Computed values

[r2SCAN] tetragonal gallium monoxide in P41212, no. 92: mean CLTE (1000 K) = 1.9 ×10⁻⁶ K⁻¹, mean CLTE (1300 K) = 2.0 ×10⁻⁶ K⁻¹
[r2SCAN+rVV10 and r2SCAN] AgInTeSe in Cc: ν of the strongest IR band = 204 cm⁻¹, intensity of the strongest IR band = 126 km/mol, infrared intensity sum = 539 km/mol, highest longitudinal-optic (LO) polar mode frequency = 220 cm⁻¹